At the PBEsol ΔSCF on HSE06+D3(BJ) geometries level, an O atom (bonded to 3 Hf at 2.06 to 2.11 Å; 1.5 Å into the amorphous HfO2 from the interface) in a stack of non-crystalline HfO2 on top of a single MoS2 monolayer (remark: atoms' shifts narrowly missed their lab check; one small model of the interface) shows an oxygen 1s binding energy minus its average over the interior of the amorphous HfO2 layer of -0.16 eV, a ΔEB(O 1s, initial state) relative to the amorphous HfO2 interior mean of -0.06 eV and a final-state contribution to the O 1s core-level shift relative to the mean line inside the amorphous HfO2 of -0.10 eV.

At the PBEsol ΔSCF on r²SCAN geometries level, a F-for-O substitution complexed with a Ga-for-In substitution in bixbyite In2O3 (Ia-3, No. 206) (charge +1, on the In site with 6 O at 2.13 to 2.23 Å, atom: O with 1 Ga at 2.00 Å and 3 In at 2.22 to 2.30 Å, 2.0 Å from the defect) (remark: such values missed their lab check) shows an O 1s BE shift vs. pristine crystal of 0.54 eV.

At the PBEsol ΔSCF on r²SCAN+rVV10 geometries level, an O atom (in C5MoO5; bonded to C; O-C 1.15 Å; one of 3 alike) of reacted Mo(CO)6 (split into C5MoO5 (on Si) and CO (on Si)) on clean Si(100)-p(2×2) surface with asymmetric dimers (coverage 0.85 × 10¹⁴ cm⁻²) (remark: not checked against measurements; other products may be lower) shows a core-level O 1s binding-energy shift (relative to O bonded to C in gaseous hexacarbonylmolybdenum) of -1.56 eV.

According to PBEsol ΔSCF on HSE06 geometries, an O atom (bonded to 1 H at 0.97 Å, 1 Hf at 2.08 Å and 1 Zr at 2.20 Å; bonded to the added H; 3.2 Å into the orthorhombic Hf0.5Zr0.5O2 from the interface) at interstitial H (charge +1; 2.2 Å into the orthorhombic Hf0.5Zr0.5O2 from the interface) in a stack of orthorhombic Hf0.5Zr0.5O2(100) on amorphous SiO2 (remark: atoms' shifts narrowly missed their lab check; one small model of the interface; the alloy is an ordered stand-in) has a core-level O 1s binding-energy shift (relative to the mean line inside the orthorhombic Hf0.5Zr0.5O2 without the defect) of 1.26 eV, an initial-state part of the O 1s shift (relative to the mean line inside the orthorhombic Hf0.5Zr0.5O2 without the defect) of 0.56 eV and an O 1s final-state shift relative to the mean line of the defect-free orthorhombic Hf0.5Zr0.5O2 interior of 0.70 eV.

According to HSE06 ΔSCF on r²SCAN geometries, an O atom (neighbours Ga at 1.88 Å (which has 4 O), Ga at 1.89 Å (4 O), Ga at 2.01 Å (4 O); 2.16 Å from the defect) at an O vacancy holding one H (charge +1; as H on metal; the missing O was bonded to 2 In and 2 Ga; nearest metals Ga at 1.8 Å, In at 2.1 Å, Ga at 2.3 Å, In at 2.5 Å and In at 3.6 Å) in amorphous phase of InGaZnO4 (270 K/ps quench) (remark: not checked against measurements; a learned potential made the glass; without the cell's charged background, about 0.2 eV higher per unit of positive charge) has a ΔBE(O 1s) relative to the O mean in the defect-free film of 0.76 eV.

At the RPBE ΔSCF on r²SCAN+rVV10 geometries level, an O atom (in C5MoO5; bonded to C, and to 2 Mo of the surface) of the adsorbed product of the step Mo(CO)6 → Mo(CO)5* + CO* on Mo(110) (clean surface) (coverage 0.89 × 10¹⁴ cm⁻²) (remark: not checked against measurements; the product may have lower forms) shows a core-level shift (CLS) of O 1s, after addition of the surface's pre-adsorption work function, with respect to O bound to C in the free hexacarbonylmolybdenum(0) molecule of -3.82 eV.

At the r²SCAN ΔSCF on HSE06 geometries level, an O atom (bonded to 2 Si at 1.62 to 1.63 Å with an angle of 143°; 3.3 Å from the defect's centre; 1.0 Å into the amorphous SiO2 from the Si/SiO2 interface at the channel's lower face) at a Si dangling bond (backed by three Si) (charge +1; 1.0 Å into the Si from the Si/SiO2 interface at the channel's lower face) in a stack of Al-doped HfO2/SiO2/Si(001) (remark: atoms' shifts narrowly missed their lab check; one small model of the interface; a final state kept from drawing electrons into an empty level) shows a defect-induced shift in the O 1s binding energy of the same atom of -0.05 eV.

At the PBEsol ΔSCF on HSE06 geometries level, an O atom (bonded to 2 Al at 1.74 to 1.75 Å with an angle of 107°; 3.7 Å from the defect's centre; 5.4 Å into the amorphous Al2O3 from the interface) at interstitial H (charge -1; 5.4 Å into the amorphous Al2O3 from the interface) in a stack of amorphous Al2O3 film on amorphous SiO2 (remark: atoms' shifts narrowly missed their lab check; one small model of the interface; includes a wider rearrangement of the stack; atoms move off their sites) shows a defect-induced shift in the O 1s binding energy of the same atom of -0.23 eV, an O 1s initial-state shift referenced to the same atom without the defect of -0.23 eV and a core-hole screening contribution to the O 1s shift with respect to the same atom in the absence of the defect of 0.00 eV.

At the LAK ΔSCF on r²SCAN geometries level, a random atom in amorphous In-Ga-Zn oxide (In:Ga:Zn = 1:4:1) (defect-free) (remark: not checked against measurements; a learned potential made the glass) shows an average O 1s binding energy of the 3 sites bonded to 2 Ga and 1 Zn minus the average for O in the defect-free film of 0.22 eV, an O 1s XPS binding-energy shift from the element's average in the defect-free film (mean over the 7 sites 3-fold coordinated by Ga) of 0.13 eV, an average O 1s binding energy of the 3 sites bonded to 1 In and 2 Ga minus the average for O in the defect-free film of 0.06 eV, a mean Zn 2p binding energy of 4 sites minus that of all Zn atoms in the defect-free film of 0.30 eV, a shift in Zn 2p core-electron binding energy (ΔCEBE) from the Zn average of the film without defects, minimum of 4 sites of 0.00 eV and a Zn 2p chemical shift with respect to the average Zn 2p binding energy in the defect-free film, highest of 4 sites of 0.65 eV.

At the r²SCAN ΔSCF level, an As-for-Si substitution complexed with a F interstitial defect in α-quartz SiO2 (P3_221, No. 154) (charge 0, atom: O with 1 Si at 1.65 Å and 1 As at 1.73 Å, 1.7 Å from the defect) (remark: such values missed their lab check) shows an O 1s BE shift vs. pristine crystal of 0.14 eV, an initial-state contribution to the O 1s core-level shift relative to the perfect crystal of 0.66 eV and a final-state contribution to the O 1s core-level shift relative to the perfect crystal of -0.52 eV.

According to LAK ΔSCF on r²SCAN geometries, an O atom (bonded to 3 Al at 1.95 to 2.02 Å and 2 Mo at 2.41 to 2.50 Å; 2.7 Å from the defect's centre; 2.2 Å into the amorphous Al2O3 from the electrode's outer plane) at an O vacancy (1.2 Å outside the electrode's outer plane) in a stack of amorphous Al2O3 between Mo(110) electrodes with 6.2 more O per nm² (remark: atoms' shifts narrowly missed their lab check; one small model of the interface; the stack has a lower, rebuilt form) has a defect-induced shift in the O 1s binding energy of the same atom of -0.05 eV.

At the HSE06 ΔSCF level, an O atom (bonded to 1 H at 0.98 Å and 1 Si at 1.61 Å with an angle of 109°; bonded to the added H; 1.3 Å into the amorphous SiO2 from the interface) at interstitial H (charge -1; 0.6 Å into the amorphous SiO2 from the interface) in a stack of SiO2 on (1-100)-oriented SiC (4H polytype) (remark: atoms' shifts narrowly missed their lab check; one small model of the interface; the H stays a proton, with its electrons on the stack's own atoms) shows an EB − ⟨EB⟩ for O 1s (average taken inside the amorphous SiO2 without the defect) of -1.81 eV.

At the LAK ΔSCF on r²SCAN geometries level, an O atom (neighbours Zn at 1.95 Å (which has 4 O), Zn at 2.14 Å (4 O), In at 2.16 Å (5 O), In at 2.25 Å (5 O); 2.63 Å from the defect) at an O vacancy (charge 0; the missing O was bonded to 1 In and 3 Zn; nearest metals In at 1.7 Å, Zn at 2.0 Å, Zn at 2.3 Å, Zn at 2.5 Å and Zn at 3.4 Å) in a-InGaZnO (In:Ga:Zn = 3:1:2) (remark: not checked against measurements; a learned potential made the glass; it may ionize in a larger cell) shows a ΔBE(O 1s) relative to the O mean in the defect-free film of -0.22 eV.

According to HSE06 ΔSCF, an O atom (bonded to 2 Si at 1.60 Å with an angle of 138°; 6.1 Å into the amorphous SiO2 from the interface) in a stack of amorphous Y2O3 on amorphous SiO2 (remark: atoms' shifts narrowly missed their lab check; one small model of the interface; includes this model's interface dipole) has an oxygen 1s binding energy minus its average over the interior of the amorphous Y2O3 layer of 3.68 eV.

At the HSE06 ΔSCF on r²SCAN geometries level, Si on Hf's site next to interstitial O in HfZrO4 (Pc) (polar orthorhombic phase, Hf and Zr in alternate (001) planes, charge +2, on the O site with 2 Hf at 2.13 to 2.25 Å and 2 Zr at 2.13 to 2.26 Å, atom: O with 1 O at 1.47 Å, 1 Si at 1.74 Å, 1 Zr at 2.44 Å and 1 Hf at 2.89 Å, part of the defect) (remark: such values missed their lab check) shows an O 1s core-level binding energy shift relative to the average over O sites in the perfect crystal of 3.68 eV.

According to r²SCAN ΔSCF, an O atom (neighbours In at 2.13 Å (which has 6 O), In at 2.16 Å (5 O), In at 2.16 Å (6 O), In at 2.23 Å (5 O); 2.61 Å from the defect) at interstitial H (charge -1; as H on metal; nearest metals In at 1.8 Å, In at 2.1 Å, In at 2.8 Å, In at 2.8 Å and In at 2.8 Å) in a-InGaZnO (In:Ga:Zn = 10:1:1) (remark: not checked against measurements; a learned potential made the glass; usually not the lowest form at this charge; without the cell's charged background, about 0.2 eV higher per unit of positive charge) has a ΔBE(O 1s) relative to the O mean in the defect-free film of 0.10 eV.

According to r²SCAN ΔSCF, an O atom (neighbours Ga at 1.93 Å (which has 5 O), In at 2.12 Å (6 O), In at 2.27 Å (6 O), In at 2.58 Å (6 O); 2.44 Å from the defect) at interstitial H (charge -1; as H on metal; nearest metals In at 1.9 Å, In at 2.2 Å, In at 2.5 Å, In at 2.6 Å and Zn at 3.2 Å) in amorphous In-Ga-Zn oxide (In:Ga:Zn = 4:1:1) (remark: not checked against measurements; a learned potential made the glass; usually not the lowest form at this charge; includes a lasting rearrangement of the glass; without the cell's charged background, about 0.2 eV higher per unit of positive charge) has a ΔBE(O 1s) relative to the O mean in the defect-free film of -0.53 eV.

At the r²SCAN ΔSCF on HSE06 geometries level, an O atom (bonded to 2 Si at 1.63 to 1.65 Å with an angle of 135°; 2.7 Å from the defect's centre; 1.2 Å into the amorphous SiO2 from the interface) at a Si dangling bond (backed by three Si, a centre of the Pb family) with N in place of the Si (charge 0; 1.1 Å into the Si from the interface) in a stack of Si(001) with an overlayer of SiO2 (model 3) (remark: atoms' shifts narrowly missed their lab check; one small model of the interface) shows an EB − ⟨EB⟩ for O 1s (average taken inside the amorphous SiO2 without the defect) of -0.62 eV.

At the PBEsol ΔSCF on HSE06 geometries level, an O atom (bonded to 3 Hf at 2.05 to 2.19 Å; 5.0 Å from the defect's centre; 4.3 Å into the amorphous HfO2 from the interface) at an O vacancy (charge +2; 1.7 Å into the amorphous HfO2 from the interface) in a stack of amorphous HfO2 film on amorphous Al2O3 (remark: atoms' shifts narrowly missed their lab check; one small model of the interface; includes a wider rearrangement of the stack) shows a defect-induced shift in the O 1s binding energy of the same atom of 1.22 eV, an O 1s initial-state shift referenced to the same atom without the defect of 1.16 eV and a core-hole screening contribution to the O 1s shift with respect to the same atom in the absence of the defect of 0.06 eV.

At the LAK ΔSCF on r²SCAN geometries level, an O atom (of a hydroxyl; neighbours In at 2.25 Å (which has 5 O), In at 2.31 Å (5 O), In at 2.50 Å (5 O); H at 0.973 Å; 0.97 Å from the defect) at interstitial H (charge -1; as a hydroxyl; nearest metals In at 2.6 Å, Zn at 2.6 Å, In at 2.6 Å, Zn at 2.7 Å and In at 2.9 Å) in amorphous In-Zn oxide (In:Zn = 1:1) (remark: a learned potential made the glass; it may ionize in a larger cell; metals trap two of the electrons, and in HSE06 such forms are almost never as stable as charge +1; without the cell's charged background, about 0.2 eV higher per unit of positive charge) shows a ΔBE(O 1s) relative to the O mean in the defect-free film of 1.20 eV.

According to PBEsol ΔSCF on r²SCAN geometries, an O atom (bonded to 3 W at 2.21 to 2.40 Å and 2 Hf at 2.29 to 2.36 Å; 1.5 Å into the monoclinic HfO2(010) from the electrode's outer plane) in a stack of monoclinic-phase HfO2(010) capacitor with W(110) electrodes and 5.6 excess O atoms per nm² (remark: atoms' shifts narrowly missed their lab check; one small model of the interface; the shift's zero is unsure by a few tenths of an eV) has an O 1s binding energy shift relative to the average in monoclinic HfO2(010) at 3 to 5.5 Å from the metal of 0.25 eV, an O 1s initial-state shift with respect to the average binding energy in monoclinic HfO2(010) at 3–5.5 Å from the metal of 1.12 eV and a final-state contribution to the O 1s core-level shift relative to the mean line 3 to 5.5 Å from the metal in monoclinic HfO2(010) of -0.87 eV.

According to HSE06 ΔSCF on r²SCAN geometries, an O atom (of a hydroxyl; neighbours Ga at 1.92 Å (which has 5 O), In at 2.26 Å (6 O), In at 2.54 Å (6 O); H at 1.028 Å; 1.03 Å from the defect) at interstitial H (charge -1; as a hydroxyl; nearest metals Ga at 2.3 Å, Zn at 2.5 Å, Ga at 2.6 Å, In at 2.8 Å and In at 2.8 Å) in a-InGaZnO (In:Ga:Zn = 3:2:1) (remark: a learned potential made the glass; metals trap two of the electrons, and in HSE06 such forms are almost never as stable as charge +1; includes a lasting rearrangement of the glass; without the cell's charged background, about 0.2 eV higher per unit of positive charge) has a ΔBE(O 1s) relative to the O mean in the defect-free film of 1.29 eV.

At the r²SCAN ΔSCF level, an O atom (of a hydroxyl; neighbours Ga at 1.88 Å (which has 5 O), Zn at 2.20 Å (5 O); H at 0.964 Å; 0.96 Å from the defect) at interstitial H (charge -1; as a hydroxyl; nearest metals Ga at 2.6 Å, Zn at 2.7 Å, Ga at 3.1 Å, Ga at 3.2 Å and Ga at 3.3 Å) in a-Ga-Zn-O (cation ratio Ga:Zn = 5:1) (remark: a learned potential made the glass; metals trap two of the electrons, and in HSE06 such forms are almost never as stable as charge +1; includes a lasting rearrangement of the glass; without the cell's charged background, about 0.2 eV higher per unit of positive charge) shows a ΔBE(O 1s) relative to the O mean in the defect-free film of -0.14 eV.

According to HSE06 ΔSCF, an O atom (bonded to 3 Al at 1.77 to 2.12 Å; 2.8 Å from the defect's centre; 2.7 Å into the amorphous Al2O3 from the interface) at an O vacancy (charge 0; 3.3 Å into the amorphous Al2O3 from the interface) in a stack of Al2O3 on cation-terminated In0.5Ga0.5As(001) (remark: atoms' shifts narrowly missed their lab check; one small model of the interface; the alloy is an ordered stand-in) has an EB − ⟨EB⟩ for O 1s (average taken inside the amorphous Al2O3 without the defect) of -0.92 eV.